Q: What does transition-state theory on r2SCAN+rVV10 give for the reaction OH* + BuPO3H2 → O2P(OH)Bu* + H2O (BuPO3H2 = butylphosphonic acid) on amorphous SiO$_2$ surface with an OH density of 4.1 nm⁻² (1.45 nm² slab cell, gas phase at 10 Pa) (remark: not checked against measurements; one patch of a glass that a learned potential made; the slab has a lower form)?
A: The Arrhenius activation energy of desorption of the gaseous product (250 °C) is 0.36 eV, the log10 of the prefactor of desorption of the gaseous product in s⁻¹ (250 °C) is 15.6 and the log10 of the rate constant of desorption of the gaseous product in s⁻¹ (250 °C) is 12.2.